Calculated properties

crystal; symmetry; system; method; remark; smallest-magnitude principal value of the ¹⁷O hyperfine tensor [MHz]; ¹⁷O HFC principal value Aii (second largest in magnitude) [MHz]; largest-magnitude principal value of the ¹⁷O hyperfine tensor [MHz]; core-polarisation term of the isotropic ¹⁷O HFCC [MHz]
ferroelectric orthorhombic hafnium dioxide; -; silicon incorporated on the hafnium sublattice, charge +1, spin 1/2, about C1 symmetry, nucleus: O with 3 Hf at 2.00 to 2.22 Å, 2.84 Å from the atom with the most spin; HSE06; the electron may be partly the host's own; -0.71; -0.81; -15.0; 3.81
indium gallium zinc oxide (InGaZnO4); No. 10; pair made of tin incorporated on the indium sublattice and a zinc-on-gallium antisite defect, Ga and Zn ordered in rows, charge +1, spin 1/2, on the In site with 6 O at a mean 2.19 Å, about Cs symmetry, nucleus: O with 3 Zn at 1.97 to 1.98 Å and 1 Ga at 2.00 Å, 2.61 Å from the atom with the most spin; HSE06; -; 3.01; 3.05; -40.0; 12.1
c-indium sesquioxide; -; pair made of silicon incorporated on the indium sublattice and the oxygen self-interstitial, charge 0, spin 1/2, on the In site with 6 O at a mean 2.19 Å, about C1 symmetry, nucleus: O with 4 In at 2.14 to 2.28 Å, 2.6 Å from the atom with the most spin; HSE06; this charge is never the stable one; -3.22; -3.42; -18.9; 4.07
alpha-quartz silicon(IV) oxide; -; zinc incorporated on the silicon sublattice, charge -1, spin 1/2, about C2 symmetry, nucleus: O with 2 Si at 1.61 to 1.62 Å, 2.69 Å from the atom with the most spin, mean of 2 alike; HSE06; -; 0.81; 0.86; -3.05; 0.94
α-aluminium oxide; -; aluminum self-interstitial, charge +2, spin 1/2, about C3 symmetry, nucleus: O with 4 Al at 1.85 to 1.97 Å, 4.34 Å from the atom with the most spin, mean of 3 alike; HSE06; this charge is never the stable one; -6.23; -6.27; -8.21; 0.30
monoclinic zirconium oxide; No. 14; copper incorporated on the zirconium sublattice, charge -2, spin 1/2, about C1 symmetry, nucleus: O with 1 Cu at 2.10 Å and 3 Zr at 2.14 to 2.26 Å, 2.1 Å from the atom with the most spin; HSE06; -; -29.1; -29.2; -64.5; 9.04
beta-gallia; No. 12; cobalt incorporated on the gallium sublattice, charge +1, spin 1/2, on the Ga site with 6 O at a mean 2.00 Å, about Cs symmetry, nucleus: O with 1 Co at 1.90 Å and 3 Ga at 1.90 to 2.13 Å, 1.9 Å from the atom with the most spin; HSE06; -; -2.99; -10.5; 16.8; -5.15
rutile titanium(IV) oxide; -; pair made of interstitial hydrogen and interstitial hydrogen, charge 0, spin 1, about C1 symmetry, nucleus: O with 3 Ti at 1.87 to 2.02 Å, 2.02 Å from the atom with the most spin, mean of 2 alike; HSE06; -; 0.15; 4.01; 4.90; -0.54